Computed values

## adsorbate-free β-Si3N4(0001), Si atom (bonded to 2 H and 2 I) of intact adsorbed SiH2I2, coverage 0.67 per nm²
HSE06 ΔSCF on r2SCAN+rVV10 geometries results
remark: not checked against measurements; the surface is metastable, as it has a lower form; at best metastable, as a reacted form is lower
core-level Si 2p3/2 binding-energy shift (relative to Si bonded to 2 H and 2 I in gaseous SiH2I2): -0.07 eV

## Ge(100)-(2×1), with one OH and one H on each dimer, and every OH on the same side of the row, Si atom (in Cl3Si; bonded to 3 Cl, and to O of the surface) of reacted SiHCl3 (split into Cl3HOSi (with OH from the slab, with no bond to the surface) and H (on Ge)), coverage 0.78 per nm²
PBEsol ΔSCF on r2SCAN+rVV10 geometries results
remark: not checked against measurements; other products may be lower
core-level Si 2p3/2 binding-energy shift (relative to Si bonded to H and 3 Cl in gaseous SiHCl3): -1.33 eV

## α-cristobalite SiO2(101) with 4.9 Q³ silanols/nm², Si atom (in C3H9O4Si; bonded to 2 O and C, and to O of the surface) of the adsorbed product of the step O-SiHMe(OEt)* + O3 → O-SiMe(OEt)(OOOH)* (earlier: SiHMe(OEt)2 binds at O-H and loses OEt as EtOH), coverage 0.61 per nm²
PBEsol ΔSCF on r2SCAN+rVV10 geometries results
remark: not checked against measurements; the product may have lower forms
core-level Si 2p3/2 binding-energy shift (relative to Si bonded to H, 2 O and C in gaseous SiHMe(OEt)2): 1.07 eV

## fluorinated m-HfO2(001) with 7.6 bridging F/nm², Si atom (in Cl3Si; bonded to 3 Cl, and to O of the surface) of reacted SiCl4 (split into Cl3Si (on Hf and O) and Cl (on Hf)), coverage 0.95 per nm²
r2SCAN ΔSCF on r2SCAN+rVV10 geometries results
remark: not checked against measurements; one of several forms of this termination; the surface is metastable, as it has a lower form; other products may be lower
core-level Si 2p3/2 binding-energy shift (relative to Si bonded to 4 Cl in gaseous SiCl4): -1.04 eV
initial-state part of the Si 2p3/2 shift (relative to Si bonded to 4 Cl in gaseous SiCl4): 0.02 eV
final-state (screening) part of the Si 2p3/2 shift (relative to Si bonded to 4 Cl in gaseous SiCl4): -1.06 eV

## TiN(111) covered by 2/3 ML O + 1/3 ML OH, both on the N sites that continue the bulk lattice, Si atom (in Cl5Si2; bonded to 2 Cl and Si, and to O of the surface) of the adsorbed product of the step O-H* + Si2Cl6 → O-Si(SiCl3)Cl2* + HCl (SiCl3 = trichlorosilyl), coverage 1.08 per nm²
RPBE ΔSCF on r2SCAN+rVV10 geometries results
remark: not checked against measurements; an idealized termination; the product may have lower forms
core-level Si 2p3/2 binding-energy shift (relative to Si bonded to 3 Cl and Si in gaseous Si2Cl6, after adding the adsorbate-free surface's work function): -2.81 eV

## Si(100)-(2×1), with one NH2 and one H on each dimer, and every NH2 on the same side of the row, Si atom (bonded to 2 H and 2 I, and to N of the surface) of intact adsorbed SiH2I2, coverage 0.85 per nm²
HSE06 ΔSCF on r2SCAN+rVV10 geometries results
remark: not checked against measurements; at best metastable, as a reacted form is lower
core-level Si 2p3/2 binding-energy shift (relative to Si bonded to 2 H and 2 I in gaseous SiH2I2): -2.47 eV

## clean NiSi(010) (Pnma setting, b the shortest axis), Si atom (bonded to 2 Cl, and to 2 Si of the surface) of intact adsorbed SiCl2, coverage 0.89 per nm²
r2SCAN ΔSCF on r2SCAN+rVV10 geometries results
remark: not checked against measurements; the thin slab distorts; the surface is metastable, as it has a lower form; at best metastable, as a reacted form is lower
core-level Si 2p3/2 binding-energy shift (relative to Si bonded to 2 Cl in gaseous SiCl2, after adding the adsorbate-free surface's work function): -3.78 eV
initial-state part of the Si 2p3/2 shift (relative to Si bonded to 2 Cl in gaseous SiCl2, after adding the adsorbate-free surface's work function): -0.24 eV
final-state (screening) part of the Si 2p3/2 shift (relative to Si bonded to 2 Cl in gaseous SiCl2, after adding the adsorbate-free surface's work function): -3.54 eV

## hexagonal La2O3(0001) hydroxylated to 10.0 OH groups/nm², Si atom (in Cl2HSi; bonded to H and 2 Cl, and to O of the surface) of reacted SiHCl3 (split into Cl2HSi (on O) and Cl (on La)), coverage 0.83 per nm²
HSE06 ΔSCF on r2SCAN+rVV10 geometries results
remark: not checked against measurements; one of several forms of this termination; the surface is metastable, as it has a lower form; other products may be lower; a little less sure, as it converged slowly
core-level Si 2p3/2 binding-energy shift (relative to Si bonded to H and 3 Cl in gaseous SiHCl3): -3.13 eV